DFT results

According to LDA on r2SCAN+rVV10 geometries, a free-standing (100) film of 6 cation layers cut from polar orthorhombic (Pca21) HfO2 (polar axis c, 1×2 cell, bare, doped with 1 Al for Hf and 1 interstitial H per 51 Å² cell, dopants in the outermost cation layer) (remark: not checked against measurements; the doped film is only metastable) has a solution energy (taking up corundum and H2O and giving off monoclinic HfO2) of -1.170 eV per Al and a change on doping in the vacuum-level step (face near the dopants minus far face) of -0.24 eV.

According to LDA on r2SCAN+rVV10 geometries, a substrate-free ZrO2 film with a thickness of 6 cation layers, cut parallel to the (001) plane of the polar Pca21 crystal (polar axis along c, 1×2 supercell (53 Å²) with 2 OH⁻ adsorbed on the positive surface and 2 H⁺ on the negative surface, 2 Al substituting for Zr and 1 oxygen vacancy, dopants in the outermost cation layer of the positive polar surface) (remark: not checked against measurements; includes a lasting rearrangement of the host) has a solution energy (taking up corundum and giving off monoclinic ZrO2) of 0.544 eV per Al.